Simulation summary

transition-state theory on optB88-vdW//r2SCAN+rVV10 gives the reaction AlHMe2 → AlHMe* + Me* (AlHMe2 = hydridodimethylaluminium) on bare Ru(0001) (1.01 nm² cell, gas at 10 Pa) (remark: r2SCAN+rVV10 missed its lab check on sticking probabilities; an upper limit; no saddle was found) a base-10 logarithm of the reactive sticking coefficient, 250 °C of 0.0.
transition-state theory on r2SCAN+rVV10 gives the reaction HfI4 → HfI4* (between the inhibitors) at a full inhibitor layer of bis(dimethylamino)dimethylsilane (bound by SiMe2(NMe2)2 → SiC4H12N* + C2H6N*; 1.3 per nm²) on clean W(110) surface (A = 1.48 nm², P = 10 Pa) (remark: not checked against measurements; from a constrained structure, not a true saddle; the inhibitors move aside, over an unknown barrier; the top may be a constrained point on the way into the layer; with estimated vibrations) a log10 of the net turnover frequency in s⁻¹ at 250 °C, neglecting competing reactions of -6.2 and a log10 of the net turnover frequency in s⁻¹ at 350 °C, neglecting competing reactions of -5.5.
transition-state theory on optB88-vdW//r2SCAN+rVV10 predicts that the reaction Mo(CO)6 → Mo(CO)5* + CO* at a full inhibitor layer of trimethoxy(phenyl)silane (bound by SiPh(OMe)3 → SiC8H11O2* + CH3O*; 1.1 per nm²) on bare TiN(100) surface (A = 1.78 nm², P = 10 Pa) (remark: not checked against measurements; from a constrained structure, not a true saddle; with estimated vibrations) has a log10(k_−1/s⁻¹) for the reverse step at 250 °C of 8.2 and a log10 of the forward rate per site in s⁻¹ at 250 °C, ignoring the reverse reaction of 4.2.
transition-state theory on rev-vdW-DF2//r2SCAN+rVV10 gives the reaction Ru(EtCp)2 → Ru(EtCp)* + EtCp* (Ru(EtCp)2 = bis(ethylcyclopentadienyl)ruthenium) at a full inhibitor layer of octylphosphonic acid (bound by OctPO3H2 → PC8H18O3* + ½ H2; 5.4 per nm²), less one molecule per cell, on clean Cu(111) surface (A = 1.48 nm², P = 10 Pa) (remark: not checked against measurements; a surface atom is drawn up, over an unknown barrier; an inhibitor lifts off the surface, over an unknown barrier; from a constrained structure, not a true saddle; includes a rearrangement of the surface; the final products' energy is unknown; the inhibitors move aside, over an unknown barrier; the reference layer relaxed to a lower form; with estimated vibrations) a log10 of the net turnover frequency in s⁻¹ at 150 °C, neglecting competing reactions of -51.0, a log10 of the net turnover frequency in s⁻¹ at 250 °C, neglecting competing reactions of -41.4 and a log10 of the net turnover frequency in s⁻¹ at 350 °C, neglecting competing reactions of -34.8.
r2SCAN+rVV10 gives (1-ethyl-1,4-cyclohexadiene)(ethylbenzene)ruthenium adsorbed on fluorine-functionalized amorphous Al2O3 at a coverage of 7.2 F/nm² (cell footprint 1.11 nm²) (remark: one patch of a glass that a learned potential made; the slab has a lower form) a closest C···Al contact, C of the molecule to Al of the surface of 2.07 Å, a largest Ru-C bond stretch on adsorption of 5 % and a total Bader charge of the adsorbed molecule of 0.10 e.
transition-state theory on ωB97M-V//r2SCAN+rVV10 predicts that the reaction Ru(EtCp)2 → Ru(EtCp)* + EtCp* (Ru(EtCp)2 = bis(ethylcyclopentadienyl)ruthenium) on (-111) facet of monoclinic HfO2 bearing 2.3 terminal and 2.3 bridging hydroxyl (OH) groups per square nanometer (A = 1.31 nm², P = 10 Pa) (remark: r2SCAN+rVV10 missed its lab check on sticking probabilities; the product can fall back, so it assumes a further step that takes 1 s; with estimated vibrations) has a log10 of the net turnover frequency in s⁻¹ at 150 °C, neglecting competing reactions of -22.4, a log10 of the net turnover frequency in s⁻¹ at 250 °C, neglecting competing reactions of -20.8, a log10 of the net turnover frequency in s⁻¹ at 350 °C, neglecting competing reactions of -19.7 and a log10 of the net turnover frequency in s⁻¹ at 450 °C, neglecting competing reactions of -18.9.
transition-state theory on r2SCAN+rVV10 gives the reaction MoO2Cl2 → MoO2Cl* + Cl* at a full inhibitor layer of aniline (bound by aniline → C6H6N* + ½ H2; 3.0 per nm²) on bare Rh(111) (0.99 nm² cell, gas at 10 Pa) (remark: not checked against measurements; r2SCAN+rVV10's magnetism here may be an artefact; with estimated vibrations) a log10 of the pre-exponential factor for the reaction from the adsorbed state in s⁻¹ at 400 °C of 13.2 and a common logarithm of the forward reaction rate coefficient (per second, from the adsorbed state) at 400 °C of 6.8.
transition-state theory on optB88-vdW//r2SCAN+rVV10 predicts that the reaction Mo(CO)6 → Mo(CO)5* + CO on SiO2(101) in the α-cristobalite phase functionalized with Si-H groups at 4.9 nm⁻² (A = 1.63 nm², P = 10 Pa) (remark: r2SCAN+rVV10 missed its lab check on sticking probabilities; a lower path may exist; the saddle may be that of another motion) has an Arrhenius activation energy of the surface reaction starting from the adsorbed state at 250 °C of 1.53 eV, a common logarithm of the forward reaction rate coefficient (per second, from the adsorbed state) at 250 °C of -1.3, a log10(k_−1/s⁻¹) for the reverse step at 250 °C of 8.3 and a base-10 logarithm of the reactive sticking coefficient, 250 °C of -13.8.
transition-state theory on ωB97M-V//r2SCAN+rVV10 predicts that HfCl4 adsorbed on a full inhibitor layer of acetic acid (bound by AcOH + OH* → C2H3O2* + H2O; 4.5 per nm²), less one molecule per cell, on hydroxylated m-ZrO2(-111) slab carrying 4.5 bridging OH per nm² (cell footprint 1.33 nm²) (remark: not checked against measurements; with estimated vibrations) has a molecular desorption activation energy from the local Arrhenius slope at 250 °C of 2.48 eV, a log10 k_des (k_des in s⁻¹) for desorption of the intact molecule at 150 °C of -12.3, a log10 k_des (k_des in s⁻¹) for desorption of the intact molecule at 250 °C of -6.6 and a log10 k_des (k_des in s⁻¹) for desorption of the intact molecule at 350 °C of -2.8.
transition-state theory on optB88-vdW//r2SCAN+rVV10 predicts that bis(1-dimethylamino-2-propoxo)copper adsorbed on amorphous Si3N4 with 4.3 NH2 and 4.3 NH per nm² (2.33 nm² cell) (remark: not checked against measurements; one patch of a glass that a learned potential made; the slab has a lower form) has a molecular desorption activation energy from the local Arrhenius slope at 250 °C of 1.37 eV, a log10 k_des (k_des in s⁻¹) for desorption of the intact molecule at 150 °C of 2.2, a log10 k_des (k_des in s⁻¹) for desorption of the intact molecule at 250 °C of 5.4, a log10 k_des (k_des in s⁻¹) for desorption of the intact molecule at 350 °C of 7.5 and a log10 k_des (k_des in s⁻¹) for desorption of the intact molecule at 450 °C of 9.0.
HSE06-D3(BJ)//r2SCAN+rVV10 predicts that the reaction O-[C4H12NSi]* + Hf(NMe2)4 → O-Hf(NMe2)3* + [C4H12NSi]NMe2 (Hf(NMe2)4 = tetrakis(dimethylamido)hafnium) at a full inhibitor layer of bis(dimethylamino)dimethylsilane (bound by SiMe2(NMe2)2 + H* → SiC4H12N* + C2H7N; 2.0 per nm²) on native oxide of molybdenum, modeled as amorphous MoO3 with 4.1 OH per nm² (cell footprint 1.46 nm²) (remark: not checked against measurements; one patch of a glass that a learned potential made) has a ΔE, separated reactants → separated products of 0.12 eV.
r2SCAN+rVV10 predicts that H2 adsorbed on wurtzite CoO(0001) with 5.7 bridging OH per nm² (a model of cobalt's native oxide), carrying the product of O-H* + Mo(NtBu)2(NMe2)2 → O-Mo(NtBu)2(NMe2)* + HNMe2 (cell footprint 1.40 nm²) (remark: not checked against measurements; the reference surface relaxed to a lower form) has a molecular adsorption energy, E(surface + molecule) − E(surface) − E(molecule) of -0.07 eV.